Computed values

crystal; symmetry; system; theory; remark; result
rhombohedral ordered YSc2.5In0.5N4; R3m; sulfur-for-nitrogen substitution (site 3 of 8), sublattice concentration 1/24; DFT (PBEsol); -; theoretical energy of the lowest unoccupied state relative to the highest occupied state 0.000 eV
cubic Mn2CoAl; F-43m; zinc-for-aluminum substitution, 25% Zn-doped; HSE06 hybrid DFT; doubtful: the moment doesn't fit the electron count, so bands are partly filled on this k-mesh; "theoretical energy of the lowest unoccupied state relative to the highest occupied state 0.000 eV; total spin moment per cell 33.37 μB; maximum site-projected spin moment 3.781 μB"
tetragonal YScAgCu; P4mm; neutral missing scandium atom, 32-atom cell, μi = μi(pure element); DFT (PBEsol); -; ΔEf 1.49 eV
Ta2NbB4; P1; -; DFT (PBEsol); -; V/N 10.2 Å³/atom
cubic MgLaYAl(110) surface; F-43m; 5.3 Å thick film; DFT (PBEsol); -; electron work function 3.23 eV
rhombohedral BaPt3(10-10) surface; R-3m; 7.9 Å thick film; r2SCAN+SOC; doubtful; density of states within about 0.2 eV of the Fermi energy 0.778 states/eV per atom
tetragonal Ti4IrCo; P4/mmm; -; DFT (PBEsol); -; V/N 14.4 Å³/atom
chalcopyrite CuAlSe2; I-42d; Te substituting for Cu, 1 in 8; DFT (PBEsol); doubtful; "total spin moment per cell 0.330 μB; maximum site-projected spin moment 0.073 μB"
trigonal Na2LiCoH6(11-20) surface; P-3m1; 7.5 Å thick film; PBEsol+DMFT; -; "largest paramagnetic-state d-shell local moment at long times 0.030 μB; largest instantaneous d-shell magnetic moment 1.175 μB"
tetragonal KGaPo2(100) surface; I4/mcm; 8.7 Å thick film; HSE06 hybrid DFT; -; theoretical bandgap 1.87 eV
CaInVF6; P312; neutral H interstitial, 27-atom cell; HSE06 hybrid DFT; doubtful; theoretical widest band gap in the vicinity of the Fermi level 1.746 eV
lithium niobite (LiNbO2); -; cadmium-for-niobium substitution, sublattice concentration 1/8; vdW-DF2; doubtful; theoretical widest band gap in the vicinity of the Fermi level 0.839 eV
La2SbSe; R-3m; (11-20) surface, 4.4 Å film; TM; -; electron work function 2.86 eV
monoclinic ordered Cd0.5Mg0.375Zn0.125S0.25Te0.75; Cm; -; PET-OMat-S (machine-learned potential); -; V/N 31.8 Å³/atom
monoclinic ordered Hf0.5Zr0.25Ti0.25S2; Pm; 2D form, 2 layers thick; rev-vdW-DF2; -; theoretical min. direct gap 0.571 eV
NbWMo; C2/m; (110) surface, 7.8 Å film; r2SCAN meta-GGA; -; surface energy γ 3.32 J/m²
monoclinic CrRh2Te4(110) surface; C2/m; 11.3 Å thick film; r2SCAN meta-GGA; doubtful; surface energy γ 0.70 J/m²
CoPt3Ni3; -; (010) thin film, approximately 7 Å thick, indexed in the unit cell of the ordered structure; HSEsol; -; electron work function 5.00 eV
2H-tungsten ditelluride; -; 2D form, 2 layers thick; r2SCAN+rVV10; -; "mean NN distance 2.726 Å; thickness d from the bottommost to the topmost atom 10.73 Å; average interlayer spacing 7.133 Å"
tetragonal CaRuFeSi2; I-4m2; -; HSE06 hybrid DFT; doubtful: the cells may be in different spin or electronic states, so their differences needn't come from the stated change; density of states within about 0.4 eV of the Fermi energy 0.415 states/eV per atom
orthorhombic VIr2Al8(001) surface; Immm; 16.6 Å thick film; r2SCAN+SOC; -; density of states within about 0.2 eV of the Fermi energy 0.337 states/eV per atom
hexagonal Sc6MnAs2(10-10) surface; P-62m; 18.7 Å thick film; r2SCAN+rVV10; -; electron work function 3.12 eV
monoclinic CrPtNi3; C2/m; -; v2-sregTM; -; density of states within about 0.2 eV of the Fermi energy 1.510 states/eV per atom
CaSn2Se3; C2/m; -; DFT (PBEsol); doubtful: it relaxed to a cell whose proportions differ from the given one's by over 8%; V/N 26.3 Å³/atom